With PBEsol+DMFT at 600 K with a fixed double counting, paramagnetic, we obtain for D03 GaFe3 (double counting: fixed, kelvin: 600) a DMFT spectral gap in the paramagnetic state of 0.0 eV, a maximum persistent local magnetic moment along one axis in the paramagnetic state (DMFT) of 2.3 μ_B and a maximum root-mean-square z component of the instantaneous local moment in DMFT of 2.63 μ_B.

With PBEsol+DMFT at 600 K with a fixed double counting, paramagnetic, we obtain for NiCoSe2 (P-4m2) (double counting: fixed, kelvin: 600) a DMFT spectral gap in the paramagnetic state of 0.0 eV, a correlation-induced mass enhancement calculated with DMFT of 2.4, a Sommerfeld constant per formula unit calculated within DMFT of 27.7 mJ/(mol K²), a maximum persistent local magnetic moment along one axis in the paramagnetic state (DMFT) of 1.3 μ_B and a maximum root-mean-square z component of the instantaneous local moment in DMFT of 1.88 μ_B.

Calculations on D022 VNi3 (I4/mmm) (double counting: fixed, kelvin: 600) with PBEsol+DMFT at 600 K with a fixed double counting, paramagnetic yield a DMFT spectral gap in the paramagnetic state of 0.0 eV, a correlation-induced mass enhancement calculated with DMFT of 1.4, a Sommerfeld constant per formula unit calculated within DMFT of 7.3 mJ/(mol K²), a maximum persistent local magnetic moment along one axis in the paramagnetic state (DMFT) of 0.2 μ_B and a maximum root-mean-square z component of the instantaneous local moment in DMFT of 1.89 μ_B.

With PBEsol+DMFT at 600 K with a fixed double counting, paramagnetic, we obtain for monoclinic VSeS (P21/m) (double counting: fixed, kelvin: 600) a DMFT spectral gap in the paramagnetic state of 0.0 eV, a correlation-induced mass enhancement calculated with DMFT of 1.7, a Sommerfeld constant per formula unit calculated within DMFT of 17.3 mJ/(mol K²), a maximum persistent local magnetic moment along one axis in the paramagnetic state (DMFT) of 0.7 μ_B and a maximum root-mean-square z component of the instantaneous local moment in DMFT of 1.91 μ_B.

Calculations on tetragonal Ir6FeMn3 (P4/mmm) (double counting: fixed, kelvin: 600) with PBEsol+DMFT at 600 K with a fixed double counting, paramagnetic yield a DMFT spectral gap in the paramagnetic state of 0.0 eV, a maximum persistent local magnetic moment along one axis in the paramagnetic state (DMFT) of 3.1 μ_B and a maximum root-mean-square z component of the instantaneous local moment in DMFT of 3.37 μ_B.

Calculations on perovskite CoCaH3 (double counting: following, kelvin: 600) with PBEsol+DMFT at 600 K, paramagnetic yield a DMFT spectral gap in the paramagnetic state of 0.0 eV, a correlation-induced mass enhancement calculated with DMFT of 3.7, a Sommerfeld constant per formula unit calculated within DMFT of 14.6 mJ/(mol K²), a maximum persistent local magnetic moment along one axis in the paramagnetic state (DMFT) of 0.9 μ_B and a maximum root-mean-square z component of the instantaneous local moment in DMFT of 1.48 μ_B.

With PBEsol+DMFT at 600 K, paramagnetic, we obtain for monoclinic TaRuNa2O6 (P21/c) (double counting: following, kelvin: 600) a DMFT spectral gap in the paramagnetic state of 0.0 eV, a maximum persistent local magnetic moment along one axis in the paramagnetic state (DMFT) of 2.0 μ_B and a maximum root-mean-square z component of the instantaneous local moment in DMFT of 2.44 μ_B.

Calculations on tetragonal Pt2FeLi (P4/mmm) (double counting: fixed, kelvin: 600) with PBEsol+DMFT at 600 K with a fixed double counting, paramagnetic yield a DMFT spectral gap in the paramagnetic state of 0.0 eV, a maximum persistent local magnetic moment along one axis in the paramagnetic state (DMFT) of 2.8 μ_B and a maximum root-mean-square z component of the instantaneous local moment in DMFT of 2.97 μ_B.